β-trisilicon tetranitride (P6₃/m), tantalum at an interstitial site, charge +1, spin 1, about S6 symmetry, nucleus: Si with 4 N at 1.71 to 1.77 Å, 2.82 Å from the atom with the most spin, mean of 6 alike by DD-PBE0 on HSE06 geometries (remark: the isotropic part lacks core polarization) → isotropic part of the ²⁹Si hyperfine tensor 0.71 MHz, ²⁹Si anisotropic HFCC A_aniso (A∥ = A_iso + 2A_aniso) -0.48 MHz
diamond cubic elemental silicon, platinum at a substitutional site next to carbon at an interstitial site, charge +1, spin 1/2, about Cs symmetry, nucleus: Si with 1 C at 1.84 Å, 3 Si at 2.33 to 2.44 Å and 1 Pt at 2.68 Å, 1.84 Å from the atom with the most spin by DFT-HSE06 (remark: the isotropic part lacks core polarization) → isotropic part of the ²⁹Si hyperfine tensor 30.3 MHz, ²⁹Si anisotropic HFCC A_aniso (A∥ = A_iso + 2A_aniso) 0.67 MHz
4H-SiC (P63mc), As on Si's site next to a vacancy of C, 4H polytype, charge +2, spin 1/2, on the hexagonal site of C and the hexagonal site of Si, about C3v symmetry, nucleus: Si with 4 C at 1.87 to 1.90 Å, 3.15 Å from the atom with the most spin, mean of 3 alike by r²SCAN on HSE06 geometries (remark: the isotropic part lacks core polarization) → isotropic part of the ²⁹Si hyperfine tensor -11.9 MHz, ²⁹Si anisotropic HFCC A_aniso (A∥ = A_iso + 2A_aniso) -2.00 MHz